Crystal	Space group	Case	Theory	Remark	Result
Pt₄Br₇F₉	P2, no. 3	-	G0W0@r2SCAN	-	computed QP gap at the G0W0 level 2.64 eV
Pb2BeSi2O7	C2/c	-	DFT (r2SCAN)	-	high-frequency dielectric constant 3.85; minimum optical phonon frequency at q = 0 51 cm-1; highest zone-centre phonon wavenumber with the longitudinal-optical (LO) correction 1042 cm-1
ScIn7Ge7O24(CO4)	P1	(-113) surface	DFT (r2SCAN)	may be polar	surface energy per unit area 1.15 J m-2
Ta₂WC₃	P6₃mc, no. 186	(202̄1) face	DFT (r2SCAN)	-	surface energy per unit area 3.03 J m-2
Ru₂TiAl	P4/mmm, no. 123	-	DFT (r2SCAN)	-	shear elastic modulus 103 GPa; modulus of elasticity 269 GPa
Ti2OsIr2Ge2	I-42d	(111) surface	DFT (r2SCAN)	may be polar	surface energy per unit area 2.23 J m-2
K10Na8Ge16O	P1	(1-10) surface	DFT (r2SCAN)	-	surface energy per unit area 0.27 J m-2
MgCu2-type ZrW₂	-	(1 1 1) face	DFT (r2SCAN)	-	vacuum work function 3.00 eV
Dy₂Ru₂GaSi₃	P2₁/m, no. 11	-	DFT-PBEsol	-	volume 17.5 Å^3/atom
Ho₅Th₃Os₂Al₂	F4̄3m, no. 216	-	DFT (r2SCAN)	4f moments left out; the magnetic order is undecided	largest atom-resolved magnetic moment 0.11 μB; net magnetization 0.03 T; abs(P(EF)) 11 %; ferromagnetic stabilization energy relative to the lowest competing magnetic order 1.4 meV per magnetic atom
Li₂Cu₂SiTe₃Se	Pnma, no. 62	-	DFT (r2SCAN)	-	volume 23.5 Å^3/atom
Co₂₁Ge₂C₆	Fm3̄m, no. 225	-	DFT-PBEsol	-	magnetic moment per atom 0.56 Bohr magnetons per atom